Simulation summary

## Al diffusion along the Σ7 (111) twist grain boundary in fcc Cu
RPBE results
remark: the same calculation in r2SCAN missed its lab check
ΔE$_{seg}$ (reference: most stable solute site in bulk Cu, negative = segregation favored): -0.05 eV

## Co diffusion along the coincidence interface of Cu(111) with N-terminated WC-type TaN(0001), near-coincidence 4:3 cell, rotated through 30°, TaN layer under -0.6% and -0.6% in-plane strain
DFT (r2SCAN) results
remark: this method missed its lab check; an idealized interface
ΔE$_{seg}$ (reference: most stable solute site in bulk Cu, negative = segregation favored): -0.39 eV